We ran TM on SrCuCrS3 (No. 11) and found that its calculated ε(lowest unoccupied) − ε(highest occupied) is 0.196 eV.
We ran LC-ωPBE on a substitutional H impurity at the O site (H_O) (site 7 of 8) in SrZrP2O8 (No. 2) (substitution level 1/32) and found that its calculated ε(lowest unoccupied) − ε(highest occupied) is 7.581 eV, its net spin magnetic moment per cell is 1 μ_B and its largest single-site spin moment (m_max) is 0.447 μ_B.
When a neutral Ru-on-Al antisite (site 1 of 2) in Ba2RuAlO6 (R-3m) (40-atom cell) is calculated with r2SCAN+D3(BJ) (remark: not the ground state; doubtful: the moment doesn't fit the electron count, so bands are partly filled on this k-mesh), the calculated ε(lowest unoccupied) − ε(highest occupied) is 0.000 eV.
We ran HSE on a substitutional Te impurity at the Sb site (Te_Sb) (site 4 of 4) in CdIn4Sb4S (No. 8) (substitution level 1/12) and found that its calculated ε(lowest unoccupied) − ε(highest occupied) is 0.000 eV.
We ran DFT-LDA on a substitutional Sn impurity at the In site (Sn_In) (site 2 of 5) in In5Al2PAs6 (No. 44) (substitution level 1/10) and found that its calculated ε(lowest unoccupied) − ε(highest occupied) is 0.000 eV.
We ran MS-PBEl on a substitutional Bi impurity at the Te site (Bi_Te) in stannite-type Cu2ZnSiTe4 (substitution level 1/16) and found that its calculated ε(lowest unoccupied) − ε(highest occupied) is 0.000 eV.
When In substituting for Sn in Pb8Sn2S5Se5 (P-1) (1 in 4) is calculated with GGA-PBEsol, the calculated ε(lowest unoccupied) − ε(highest occupied) is 0.000 eV.
We ran DFT-LDA on the neutral Ge vacancy (V_Ge) (next to 2 Si and 2 Sn) in Sn5Ge3Si4 (No. 1) (24 atoms per supercell) and found that its calculated ε(lowest unoccupied) − ε(highest occupied) is 0.000 eV.